With transition-state theory on rev-vdW-DF2//r²SCAN+rVV10 (no better than guessing on published processes), we obtain for the initial uptake of Hf(NO3)4 after the inhibitor acetylacetone (enol) (100 Pa; a full layer wherever it stays) on bare W(110) versus amorphous Si₃N₄ with surface densities of 4.3 nm⁻² NH₂ and 4.3 nm⁻² NH (precursor pressure of 10 Pa) (remark: this method missed its lab check on sticking probabilities; first steps on ideal surfaces, not a film's selectivity; one patch of a glass that a learned potential made; the slab has a lower form; this approach missed its lab check on selectivity; uptake on Si3N4 may be too high; uptake on W(110) may be too high) a log10 of the uptake rate on W(110) over that on Si3N4 (250 °C) of 2.7 and a log10 of the uptake rate on W(110) over that on Si3N4 (350 °C) of 3.4.